compound, symmetry, system, theory, lowest optical phonon frequency at Γ (imaginary shown as negative) [cm-1]
AsGaIn3P3, No. 8, +2.4% (001) biaxial strain, PET-MAD-S 1.6 (machine-learned potential), 56.78
CoIrW2, No. 139, -, DFT-r2SCAN, 134.8